Task: estimate the r²SCAN+rVV10 with HSE06 band edges result for P31c Si3N4(10-10) on Fm-3m CsH(110).
Answer: valence offset (film less substrate) -1.51 eV and conduction offset (film less substrate) 1.41 eV

Task: estimate the r²SCAN+rVV10 with HSE06 band edges result for F-43m GaSb(110) on Fd-3m Ca2Nb2O7(110).
Answer: valence offset (film less substrate) 2.84 eV and conduction offset (film less substrate) 0.53 eV

Q: What does r²SCAN+rVV10 with HSE06 band edges give for a rock-salt KI(100)/ferroelectric orthorhombic ZrO2(100) heterostructure?
A: The valence offset (film less substrate) is 1.58 eV and the conduction offset (film less substrate) is 0.79 eV.

Task: estimate the r²SCAN+rVV10 with HSE06 band edges result for a rhombohedral MoS2(0001)/tetragonal AgInSe2(103) heterostructure.
Answer: valence offset (film less substrate) 0.35 eV and conduction offset (film less substrate) 0.88 eV

Q: What does r²SCAN+rVV10 with HSE06 band edges give for Fm-3m CaF2(111) on Fm-3m CaO(100)?
A: The valence offset (film less substrate) is -3.83 eV and the conduction offset (film less substrate) is 0.35 eV.

Task: estimate the r²SCAN+rVV10 with HSE06 band edges result for a cubic GaP(110)/cubic GaAs(110) heterostructure.
Answer: valence offset (film less substrate) -0.59 eV and conduction offset (film less substrate) 0.31 eV

Q: What does r²SCAN+rVV10 with HSE06 band edges give for an orthorhombic AlInN2(010) [wurtzite (10-10)]/orthorhombic Sr2Si(100) heterostructure?
A: The valence offset (film less substrate) is -1.25 eV and the conduction offset (film less substrate) is 0.47 eV.

Q: What does r²SCAN+rVV10 with HSE06 band edges give for P213 RuGe(100) on Fm-3m ScN(100)?
A: The valence offset (film less substrate) is 0.63 eV and the conduction offset (film less substrate) is 0.25 eV.